Calculations on TiNbVSn in F-43m, cubic with r²SCAN yield a sunlight absorbed by an opaque piece of 46 %, a daylight through a 10 nm film of 18 % and a mean interband ε2 from 800 to 2500 nm of 31.
With r²SCAN, we obtain for BaLa2ScO5 in Immm a sunlight absorbed by an opaque piece of 80 %, a daylight through a 10 nm film of 84 %, a width of hyperbolic range of 0.00 eV and a mean interband ε2 from 800 to 2500 nm of 6.4.
Calculations on GdN in Fm-3m, cubic with r²SCAN yield a sunlight absorbed by an opaque piece of 72 %, a daylight through a 10 nm film of 56 % and a mean interband ε2 from 800 to 2500 nm of 5.9.
Calculations on Eu₃Ga₂P₄ in C2/c, monoclinic with r²SCAN yield a sunlight absorbed by an opaque piece of 68 %, a daylight through a 10 nm film of 52 %, a width of hyperbolic range of 0.00 eV and a mean interband ε2 from 800 to 2500 nm of 8.0.
With r²SCAN, we obtain for PdTi₄S₈ in F-43m, cubic a sunlight absorbed by an opaque piece of 60 %, a daylight through a 10 nm film of 40 % and a mean interband ε2 from 800 to 2500 nm of 16.
With r²SCAN, we obtain for TiCoRuGa in F-43m a sunlight absorbed by an opaque piece of 45 %, a daylight through a 10 nm film of 19 % and a mean interband ε2 from 800 to 2500 nm of 24.
Calculations on Sr₂Ru₂GeSi in P4mm, tetragonal with r²SCAN yield a sunlight absorbed by an opaque piece of 52 %, a daylight through a 10 nm film of 40 %, a width of hyperbolic range of 0.00 eV and a mean interband ε2 from 800 to 2500 nm of 27.
With r²SCAN+rVV10, we obtain for SrAlAs in Pnma, orthorhombic a sunlight absorbed by an opaque piece of 62 %, a daylight through a 10 nm film of 30 %, a width of hyperbolic range of 0.00 eV and a mean interband ε2 from 800 to 2500 nm of 5.9.
With r²SCAN, we obtain for BaGa2H2 in P-3m1 a sunlight absorbed by an opaque piece of 60 %, a daylight through a 10 nm film of 39 %, a width of hyperbolic range of 0.00 eV and a mean interband ε2 from 800 to 2500 nm of 9.3.
Calculations on Rh3Si7 in Im-3m with r²SCAN yield a sunlight absorbed by an opaque piece of 51 %, a daylight through a 10 nm film of 19 % and a mean interband ε2 from 800 to 2500 nm of 9.5.
Calculations on Cd₂SnSiAs₄ in I-42m, tetragonal with r²SCAN+rVV10 yield a sunlight absorbed by an opaque piece of 65 %, a daylight through a 10 nm film of 48 %, a width of hyperbolic range of 0.00 eV and a mean interband ε2 from 800 to 2500 nm of 4.8.
With r²SCAN+rVV10, we obtain for EuPo in Fm-3m a sunlight absorbed by an opaque piece of 75 %, a daylight through a 10 nm film of 72 % and a mean interband ε2 from 800 to 2500 nm of 4.2.